{"formula": "Ge1 K2 Mg1 Se4", "sg": "I-42m", "xc": "SCAN", "remark": "doubtful: it includes the strain energy of another functional's geometry", "E_f [eV atom⁻¹]": -1.11}
{"formula": "Mg-Hf-Zn compound MgHfZn", "sg": "P4/nmm", "case": "(100) surface plane, 6.4 Å thick film", "xc": "rev-vdW-DF2", "theoretical band gap [eV]": 0.00}
{"formula": "full-Heusler HfNi2Sn", "sg": "Fm-3m", "case": "(110) surface, 11.0 Å film", "xc": "TM", "remark": "doubtful: it includes the strain energy of another functional's geometry", "surface energy γ [J m⁻²]": 1.99}
{"formula": "indium aluminum fluoride In₂AlF₆", "sg": "C2/m", "case": "(010) surface plane, 3.6 Å thick film", "xc": "r2SCAN+D4", "density of states within about 0.2 eV of the Fermi energy [states/eV per atom]": 0.059}